Calculated properties

DFT (r2SCAN) run on InGa2Al2P5 [C2221] finished: computed band-gap energy = 1.86 eV
DFT (LDA) run on CaPd5AlGa [Cmcm] (remark: doubtful: it includes the strain energy of another functional's geometry) finished: ΔE relative to the I4mm configuration = 0.322 meV per atom